Simulation summary

[r²SCAN+rVV10] shorted thin-film capacitor of wurtzite-structured Al0.67Sc0.33N(0001) with Ti-terminated TiN(111) as top and bottom electrodes, 8 cation planes thick, ordered alloy with zigzag chains of the rarer cation, rock-salt TiN strained to fit the film, abrupt single-domain model, polarized from bottom to top, with one added H atom in the layer of cation plane 4 from the bottom, one per 55 Å², neutral cell, planes counted from the interface that the polarization points away from (remark: not checked against measurements; the electrode is strained by up to 5.6%): defect-induced Δ(E_band − E_F) in cation plane 7 = -0.28 eV, defect-induced Δ(E_band − E_F) in cation plane 8 = -0.13 eV